Relaxed structures from a DFT study of cyclo[CH(SiI)CHCHCHCH] adsorbed on Co/Si-terminated CoSi2(110)

They can include metastable forms and reference structures, such as a clean host or a free molecule. Learned potentials proposed many of the starting structures, and made any amorphous part.

A slab (C5Co30H5ISi61), relaxed in rev-vdW-DF2 with the first 54 atoms held:
102
Lattice="11.3475 0 0 -3.7825 10.6985 0 0 0 25" pbc="T T F"
Co 0 0 6
Si 6.935 0.446 6
Si 9.456 1.337 6
Co 5.043 1.783 6
Si 0.63 2.229 6
Si 3.152 3.12 6
Co -1.261 3.566 6
Si 5.674 4.012 6
Si 8.195 4.904 6
Co 3.783 5.349 6
Si -0.63 5.795 6
Si 1.891 6.687 6
Co -2.522 7.132 6
Si 4.413 7.578 6
Si 6.935 8.47 6
Co 2.522 8.915 6
Si -1.891 9.361 6
Si 0.63 10.253 6
Si 1.261 0.446 7.891
Co 8.195 0.892 7.891
Si 3.783 1.337 7.891
Si 6.304 2.229 7.891
Co 1.891 2.675 7.891
Si 8.826 3.12 7.891
Si 0 4.012 7.891
Co 6.935 4.458 7.891
Si 2.522 4.904 7.891
Si 5.043 5.795 7.891
Co 0.63 6.241 7.891
Si 7.565 6.687 7.891
Si -1.261 7.578 7.891
Co 5.674 8.024 7.891
Si 1.261 8.47 7.891
Si 3.782 9.361 7.891
Co -0.63 9.807 7.891
Si 6.304 10.253 7.891
Co 0 0 9.783
Si 6.935 0.446 9.783
Si 9.456 1.337 9.783
Co 5.043 1.783 9.783
Si 0.63 2.229 9.783
Si 3.152 3.12 9.783
Co -1.261 3.566 9.783
Si 5.674 4.012 9.783
Si 8.195 4.904 9.783
Co 3.783 5.349 9.783
Si -0.63 5.795 9.783
Si 1.891 6.687 9.783
Co -2.522 7.132 9.783
Si 4.413 7.578 9.783
Si 6.935 8.47 9.783
Co 2.522 8.915 9.783
Si -1.891 9.361 9.783
Si 0.63 10.253 9.783
Si 1.249 0.441 11.645
Co 8.192 0.91 11.616
Co 1.869 2.705 11.635
Co 6.98 4.441 11.643
Si 7.526 6.681 11.633
Co 5.642 8.027 11.599
Si 3.789 1.364 11.693
Si 6.294 2.226 11.693
Si 2.543 4.913 11.696
Si 5.058 5.782 11.698
Si -1.273 7.605 11.664
Si 1.271 8.471 11.692
Si 3.767 9.386 11.695
Co -0.622 9.825 11.681
Si 6.292 10.261 11.658
Si 8.887 3.104 11.757
Si -0.062 4.015 11.799
Co 0.592 6.223 11.787
Si 0.664 2.15 13.444
Co 11.31 0.017 13.523
Si 3.168 3.111 13.513
Si 8.162 4.815 13.547
Si 2.021 6.731 13.464
Co 8.704 7.202 13.497
Si 6.833 8.526 13.541
Si -1.981 9.359 13.498
Si 0.683 10.274 13.501
Si 6.997 0.488 13.586
Si 9.368 1.25 13.571
Co 5.057 1.804 13.573
Si 5.746 4.027 13.563
Co 3.828 5.339 13.572
Si -0.746 5.909 13.634
Si 4.48 7.61 13.565
Co 2.543 8.938 13.566
Co 10.104 3.474 13.884
H 1.231 3.908 15.4
C 0.157 4.096 15.446
Si 8.215 6.387 15.436
C -0.39 5.496 15.537
C -0.812 3.147 15.867
C 9.302 3.834 15.967
H 0.262 6.231 16.032
H -0.629 2.098 16.094
C -1.767 5.3 16.223
H 8.368 3.356 16.269
I 6.435 6.676 17.139
H -1.691 5.486 17.312

A slab (C5Co30H5ISi61), relaxed in rev-vdW-DF2 with the first 54 atoms held:
102
Lattice="11.3475 0 0 -3.7825 10.6985 0 0 0 25" pbc="T T F"
Co 0 0 6
Si 6.935 0.446 6
Si 9.456 1.337 6
Co 5.043 1.783 6
Si 0.63 2.229 6
Si 3.152 3.12 6
Co -1.261 3.566 6
Si 5.674 4.012 6
Si 8.195 4.904 6
Co 3.783 5.349 6
Si -0.63 5.795 6
Si 1.891 6.687 6
Co -2.522 7.132 6
Si 4.413 7.578 6
Si 6.935 8.47 6
Co 2.522 8.915 6
Si -1.891 9.361 6
Si 0.63 10.253 6
Si 1.261 0.446 7.891
Co 8.195 0.892 7.891
Si 3.783 1.337 7.891
Si 6.304 2.229 7.891
Co 1.891 2.675 7.891
Si 8.826 3.12 7.891
Si 0 4.012 7.891
Co 6.935 4.458 7.891
Si 2.522 4.904 7.891
Si 5.043 5.795 7.891
Co 0.63 6.241 7.891
Si 7.565 6.687 7.891
Si -1.261 7.578 7.891
Co 5.674 8.024 7.891
Si 1.261 8.47 7.891
Si 3.782 9.361 7.891
Co -0.63 9.807 7.891
Si 6.304 10.253 7.891
Co 0 0 9.783
Si 6.935 0.446 9.783
Si 9.456 1.337 9.783
Co 5.043 1.783 9.783
Si 0.63 2.229 9.783
Si 3.152 3.12 9.783
Co -1.261 3.566 9.783
Si 5.674 4.012 9.783
Si 8.195 4.904 9.783
Co 3.783 5.349 9.783
Si -0.63 5.795 9.783
Si 1.891 6.687 9.783
Co -2.522 7.132 9.783
Si 4.413 7.578 9.783
Si 6.935 8.47 9.783
Co 2.522 8.915 9.783
Si -1.891 9.361 9.783
Si 0.63 10.253 9.783
Co 1.864 2.692 11.646
Co 6.92 4.472 11.622
Co 0.634 6.223 11.639
Co 5.661 7.995 11.649
Si 1.259 0.444 11.663
Co 8.223 0.916 11.666
Si 3.78 1.343 11.663
Si 6.299 2.244 11.682
Si 8.838 3.165 11.728
Si -0.052 4.008 11.741
Si 2.561 4.918 11.74
Si 7.588 6.687 11.699
Si -1.262 7.575 11.664
Si 1.269 8.465 11.665
Si 3.788 9.371 11.67
Co -0.631 9.804 11.659
Si 6.321 10.234 11.681
Si 4.991 5.76 11.787
Si 6.9 0.438 13.501
Si 9.519 1.354 13.492
Co 5.035 1.808 13.537
Si 3.149 3.111 13.487
Si 1.864 6.689 13.52
Si 4.418 7.571 13.532
Si 6.963 8.477 13.519
Co 2.534 8.905 13.531
Si -1.904 9.345 13.523
Si 0.664 10.273 13.5
Co 0.022 0.015 13.554
Si 0.764 2.211 13.648
Si 5.77 4.019 13.589
Si 8.113 4.921 13.57
Si -0.531 5.912 13.624
Co -2.485 7.119 13.566
Co 10.041 3.598 13.697
Co 3.752 5.316 13.83
Si 0.602 4.228 15.021
C 3.338 4.551 15.843
H 3.887 3.619 15.985
C 3.965 5.82 15.95
H 5.038 5.956 16.085
C 1.926 4.668 16.381
I 9.858 3.545 16.46
C 2.975 6.755 16.498
H 3.157 7.82 16.645
C 1.816 6.106 16.77
H 0.899 6.561 17.146
H 1.737 3.963 17.209

A slab (C5Co30H5ISi61), relaxed in rev-vdW-DF2 with the first 54 atoms held:
102
Lattice="11.3475 0 0 -3.7825 10.6985 0 0 0 25" pbc="T T F"
Co 0 0 6
Si 6.935 0.446 6
Si 9.456 1.337 6
Co 5.043 1.783 6
Si 0.63 2.229 6
Si 3.152 3.12 6
Co -1.261 3.566 6
Si 5.674 4.012 6
Si 8.195 4.904 6
Co 3.783 5.349 6
Si -0.63 5.795 6
Si 1.891 6.687 6
Co -2.522 7.132 6
Si 4.413 7.578 6
Si 6.935 8.47 6
Co 2.522 8.915 6
Si -1.891 9.361 6
Si 0.63 10.253 6
Si 1.261 0.446 7.891
Co 8.195 0.892 7.891
Si 3.783 1.337 7.891
Si 6.304 2.229 7.891
Co 1.891 2.675 7.891
Si 8.826 3.12 7.891
Si 0 4.012 7.891
Co 6.935 4.458 7.891
Si 2.522 4.904 7.891
Si 5.043 5.795 7.891
Co 0.63 6.241 7.891
Si 7.565 6.687 7.891
Si -1.261 7.578 7.891
Co 5.674 8.024 7.891
Si 1.261 8.47 7.891
Si 3.782 9.361 7.891
Co -0.63 9.807 7.891
Si 6.304 10.253 7.891
Co 0 0 9.783
Si 6.935 0.446 9.783
Si 9.456 1.337 9.783
Co 5.043 1.783 9.783
Si 0.63 2.229 9.783
Si 3.152 3.12 9.783
Co -1.261 3.566 9.783
Si 5.674 4.012 9.783
Si 8.195 4.904 9.783
Co 3.783 5.349 9.783
Si -0.63 5.795 9.783
Si 1.891 6.687 9.783
Co -2.522 7.132 9.783
Si 4.413 7.578 9.783
Si 6.935 8.47 9.783
Co 2.522 8.915 9.783
Si -1.891 9.361 9.783
Si 0.63 10.253 9.783
Co 8.215 0.882 11.6
Co 6.941 4.462 11.631
Co 5.657 8.027 11.609
Co -0.646 9.802 11.627
Si 1.257 0.444 11.67
Si 3.791 1.315 11.686
Si 6.33 2.211 11.654
Si 8.819 3.113 11.662
Si -0.01 4.02 11.684
Si 5.065 5.802 11.673
Si 7.549 6.694 11.674
Si -1.262 7.57 11.677
Si 1.256 8.485 11.678
Si 3.779 9.376 11.659
Si 6.32 10.239 11.686
Co 1.919 2.707 11.754
Si 2.619 4.936 11.838
Co 0.673 6.229 11.773
Si 7 0.465 13.532
Si 9.405 1.277 13.534
Co 5.097 1.737 13.505
Si 0.56 2.152 13.482
Si 5.762 3.913 13.509
Co 8.762 7.141 13.517
Si 4.423 7.683 13.516
Co 2.531 8.973 13.509
Si -1.904 9.35 13.505
Si 0.6 10.232 13.54
Si 3.225 3.114 13.619
Co 10.09 3.46 13.552
Si 8.214 4.868 13.554
Si -0.715 5.862 13.581
Si 1.958 6.738 13.634
Si 6.875 8.45 13.556
Co 7.564 10.674 13.555
Co 4.059 5.415 13.703
Si -0.152 4.316 15.275
C 2.834 3.699 15.471
C 2.115 6.067 15.497
C 4.016 4.628 15.663
C 3.609 5.973 15.676
C 1.643 4.628 15.822
H 2.854 2.806 16.116
H 4.967 4.288 16.076
H 1.624 6.813 16.143
H 4.211 6.772 16.11
H 1.583 4.587 16.927
I -1.489 4.414 17.379

A slab (C5Co30H5ISi61), relaxed in rev-vdW-DF2 with the first 54 atoms held:
102
Lattice="11.3475 0 0 -3.7825 10.6985 0 0 0 25" pbc="T T F"
Co 0 0 6
Si 6.935 0.446 6
Si 9.456 1.337 6
Co 5.043 1.783 6
Si 0.63 2.229 6
Si 3.152 3.12 6
Co -1.261 3.566 6
Si 5.674 4.012 6
Si 8.195 4.904 6
Co 3.783 5.349 6
Si -0.63 5.795 6
Si 1.891 6.687 6
Co -2.522 7.132 6
Si 4.413 7.578 6
Si 6.935 8.47 6
Co 2.522 8.915 6
Si -1.891 9.361 6
Si 0.63 10.253 6
Si 1.261 0.446 7.891
Co 8.195 0.892 7.891
Si 3.783 1.337 7.891
Si 6.304 2.229 7.891
Co 1.891 2.675 7.891
Si 8.826 3.12 7.891
Si 0 4.012 7.891
Co 6.935 4.458 7.891
Si 2.522 4.904 7.891
Si 5.043 5.795 7.891
Co 0.63 6.241 7.891
Si 7.565 6.687 7.891
Si -1.261 7.578 7.891
Co 5.674 8.024 7.891
Si 1.261 8.47 7.891
Si 3.782 9.361 7.891
Co -0.63 9.807 7.891
Si 6.304 10.253 7.891
Co 0 0 9.783
Si 6.935 0.446 9.783
Si 9.456 1.337 9.783
Co 5.043 1.783 9.783
Si 0.63 2.229 9.783
Si 3.152 3.12 9.783
Co -1.261 3.566 9.783
Si 5.674 4.012 9.783
Si 8.195 4.904 9.783
Co 3.783 5.349 9.783
Si -0.63 5.795 9.783
Si 1.891 6.687 9.783
Co -2.522 7.132 9.783
Si 4.413 7.578 9.783
Si 6.935 8.47 9.783
Co 2.522 8.915 9.783
Si -1.891 9.361 9.783
Si 0.63 10.253 9.783
Si 3.737 1.316 11.619
Co 0.599 6.23 11.606
Co 5.699 8.035 11.582
Si 1.262 8.423 11.647
Si 1.273 0.437 11.683
Si 6.315 2.248 11.669
Co 1.869 2.674 11.653
Si 8.811 3.112 11.705
Si -0.013 4.011 11.677
Co 6.917 4.479 11.671
Si 2.492 4.929 11.662
Si 5.019 5.83 11.684
Si 7.577 6.71 11.702
Si -1.285 7.578 11.7
Si 3.789 9.339 11.705
Co -0.587 9.801 11.682
Si 6.316 10.265 11.728
Co 8.182 0.881 11.764
Si 6.771 0.341 13.492
Co 4.904 1.872 13.453
Si 3.094 3.254 13.547
Co -1.24 3.632 13.506
Si 5.529 4.047 13.485
Si 8.211 4.932 13.505
Si 4.597 7.623 13.547
Co 2.519 8.643 13.508
Si -1.827 9.352 13.545
Co -3.693 10.66 13.544
Si 9.497 1.377 13.626
Si 0.596 2.22 13.562
Co 3.671 5.514 13.552
Si -0.656 5.845 13.57
Co 8.801 7.171 13.587
Si 6.886 8.47 13.562
Si 1.626 6.559 13.669
Si 0.649 10.049 13.677
C 7.444 0.19 15.322
Si 4.697 0.978 15.448
C 8.721 1.06 15.413
H 3.87 9.827 15.524
H 9.539 0.558 15.968
C 8.242 2.271 16.157
C 6.411 0.773 16.319
H 8.865 3.153 16.317
C 7.003 2.115 16.657
H 6.272 0.147 17.221
I 2.948 1.281 17.187
H 6.48 2.856 17.265
